Mo((CH3)3CN)2(N(CH3)2)2 adsorbed on Si-terminated tetragonal MoSi2(112) precovered with 4.8 Cl per nm², lateral cell area: 1.65 nm²
functional: rev-vdW-DF2
remark: the surface itself rearranges; the layer rearranges into a higher form than its reference, and a lower one may exist
Bader charge on the adsorbate (net): -0.29 e
work function change upon adsorption, ΔΦ: -2.01 eV
top harmonic vibrational frequency of the adsorbed species: 3078 cm-1